First-principles data

With HSE06-D3(BJ)//r2SCAN+rVV10, we obtain for the reaction O-H* + SiMe3(NHSiMe3) + MeNH2 → O-SiMe3* + SiMe3(NH2) + MeNH2 (first ligand exchange) on α-cristobalite SiO<sub>2</sub>(101) at a hydroxyl coverage of 4.9 nm⁻² (one OH per silanol Si) (1.63 nm² supercell) a computed thin-slab band gap including surface states before the reaction of 7.75 eV, a vacuum-aligned highest occupied eigenvalue of the initial slab of -9.20 eV, a lowest unoccupied orbital energy of the unreacted slab on the vacuum scale of -1.44 eV, a computed E<sub>gap</sub> (thin slab, incl. surface states, after reaction, any gas product removed) of 6.97 eV, a post-reaction HOMO level of the slab relative to E<sub>vac</sub> (any gaseous by-product removed) of -8.05 eV and an E<sub>LUMO</sub> of the reacted slab vs. vacuum (any gas-phase product removed) of -1.08 eV.